* tetragonal antiperovskite Cr3AsN: DFT-r2SCAN G 97 GPa, Young's modulus 241 GPa
* La3Ga3Mo2O12 (space group Ia-3d, no. 230): DFT-r2SCAN G 60 GPa, Young's modulus 159 GPa
* In2GaAs3 (space group Imm2, no. 44): DFT-r2SCAN G 34 GPa, Young's modulus 85 GPa
* MgTaCN (space group P4/mmm, no. 123): DFT-r2SCAN G 200 GPa, Young's modulus 478 GPa